Computed values

Sc3AgIn2 [P4/mmm] | r²SCAN | cell volume per atom: 21.6 Å3/atom